Computed values

crystal, symmetry, system, functional, result
ScBiS₃, P2₁/m, "(100)-oriented surface, 6.1 Å film", PET-OMat-S (machine-learned potential), surface energy per unit area 0.28 J/m2
Hf2VTa6C6, Immm, -, PBEsol, electronic density of states near the Fermi level (within about 0.4 eV) 0.404 states/eV per atom; spin polarization P close to the Fermi level -2.37 %; largest atomic spin magnetic moment 0.438 μ_B; formation energy referenced to the Immm phases of HfTa₂C₂ and VTa₂C₂ 38.01 meV atom⁻¹
Mg₄RhNi, I422, "neutral O interstitial (Oᵢ), 24-atom cell, from the pure elements", r²SCAN, defect formation energy -3.81 eV
Sr2Ag, C2/m, "K substituting for Sr (3-fold site), 1 in 24", r²SCAN, electronic density of states near the Fermi level (within about 0.4 eV) 0.772 states/eV per atom